Calculated properties

| compound | system | functional | fluorine-phosphorus distance in the transition-state geometry, for the bond that breaks [angstrom] | lower bound on ν‡, the imaginary frequency at the saddle point [cm-1] |
|---|---|---|---|---|
| bare GaP(110) surface | etch step PF3(g) → F (on 1 Ga) + PF2 (on 1 P) (PF3 breaking its P-F bond), simulation cell with a 1.25 nm² cross-section parallel to the surface | r2SCAN+rVV10 | 2.38 | 39 |